DFT results

* CsCl-type RhAl: DFT-PBE density of states within about 0.2 eV of the Fermi level 0.286 states/eV per atom, mean Fermi velocity 5.495 10⁵ m/s
* ordered AlAs0.75Sb0.25 (Pmm2, no. 25), (100) plane strained biaxially by -2.4%: GW (G₀W₀@PBE) computed band gap 1.4 eV
* Ga2Al2N3Sb (Pm): DFT-PBEsol energy of formation -0.6 eV/atom
* SnPb3Te4 (Pm-3m, no. 221): GFN1-xTB (tight binding) bulk modulus 101 GPa